First-principles data

| Compound | Space group | Case | Functional | Result |
|---|---|---|---|---|
| AlB4N5 | Cm | at 4 GPa | GFN1-xTB (tight binding) | atomic volume 9 Å³ per atom |
| zinc-blende GaN | - | - | GFN1-xTB (tight binding) | ΔE relative to the WZ phase -10.83 meV atom⁻¹ |